Within the bands' velocities (r²SCAN, with PBEsol's spin-orbit correction), Y3Te4 [Pbam, No. 55] is found to have a r2SCAN plasma energy including any spin-orbit correction of 2.14 eV.

Within harmonic phonons in HSE06 (as a correction to r²SCAN's), wurtsalt ZnZrN2 is found to have an average phonon frequency (HSE06) of 345.3 1/cm, a HSE06 zero-point energy of 64.2 meV/atom, a lowest phonon frequency at cell-doubling wavevectors (HSE06, negative if imaginary) of 60 1/cm and a phonon ω_max (HSE06) of 748 1/cm.

Within r²SCAN+DMFT at 600 K with a fixed double counting, Sr5Ti5O13 [P-1, No. 2] (double counting: fixed, bands: r2scan, kelvin: 600) is found to have a relative change in resistivity for a tenfold reduction in the assumed scattering rate of 62 %.

aluminum monoselenide (AlSe) [R-3m, No. 166] was studied in HSE06+D3, where its magnetic moment equals 0.0 Bohr magnetons per atom.

Ag2HgSnTe4 [I-42m, No. 121] was studied in r²SCAN+rVV10, where its phonon MFP at 50% of cumulative κ_L at room temperature from the Boltzmann transport equation with r2SCAN equals 26.8 nm, its Γ_4ph/Γ_total of heat-carrying phonons at room temperature (r2SCAN, BTE) equals 40.6 % and its κ_L enhancement of the isotopically pure crystal over natural abundance at room temperature in r2SCAN with van der Waals interactions equals 0.28 %.

ErMn6Sn6 [P6/mmm, No. 191] was studied in DFT-r2SCAN, where its density ρ equals 8.06 g cm⁻³, its formation energy ΔE_cp relative to the most competing phases equals 1 meV/atom and its electronic DOS g(E_F) equals 0.52 per eV per atom.

Li5NbO5 [C2/m, No. 12] was studied in DFT-r2SCAN, where its K_0 equals 108 GPa.

MgSnN2 [Pna21] was studied in DFT-HSE06, where its magnetic moment equals 0.0 Bohr magnetons per atom.

HgGaSbTe [R3m, No. 160] was studied in DFT-r2SCAN, where its EPC constant λ at a p-type doping level of 0.05 holes/atom (r2SCAN) equals 0.183, its ω_log (r2SCAN, 0.05 holes/atom) equals 7.6 meV, its r2SCAN superconducting transition temperature from anisotropic theory with 0.05 holes per atom equals 0.0 K and its r2SCAN superconducting transition temperature at a doping of 0.05 holes per atom equals 0.0 K.

Sc4Sb3Te [Cmmm, No. 65] was studied in Eliashberg theory (on r²SCAN's linear response, with PBEsol's spin-orbit correction), where its Sommerfeld coefficient γ (r2SCAN, SOC-corrected where applicable) equals 6.58 mJ/(mol K²), its anisotropic Eliashberg T_c (r2SCAN, with any spin-orbit correction) equals 0.0 K, its EPC constant λ (r2SCAN, SOC-corrected where applicable) equals 0.17, its T_c from the isotropic Eliashberg equations using r2SCAN with any SOC correction applied equals 0.0 K, its twice the first moment of the Eliashberg function α²F(ω) equals 72.5 meV² and its α²F-weighted log-average phonon energy from r2SCAN, including any correction for SOC equals 18.4 meV.

Within DFT-r2SCAN, CaHf2Ir3 (001) [P4/mmm, No. 123] is found to have a surface energy γ of 1.1 J/m2.

Experimentally, Mg2V2O7 (triclinic, P-1) has a density of 3.1 g/cm³ (observed density). Within DFT-r2SCAN, α-Mg2V2O7 [P21/c] is found to have a density ρ of 3.39 g cm⁻³, a formation energy ΔE_cp relative to the most competing phases of -10 meV/atom and a cohesion energy of 5.75 eV/atom.